| formula | space group | case | functional | result |
|---|---|---|---|---|
| MgCdSe2 | I-42d | - | PBEsol | hole conductivity effective mass (directional harmonic mean) 0.343 mₑ |
| LaYH2O4 | Pm | 1 + 1 superlattice | PBE | CBM effective mass 0.52 mₑ |
| monoclinic S2 Se2 Sn1 Zr1 | #10 | SL with (m, n) = (2, 2) | PBE+D3(BJ) | formation energy -0.90 eV/atom |
| orthorhombic Cd2 Mg2 Se1 Te3 | #25 | - | PBE | formation energy -0.72 eV/atom |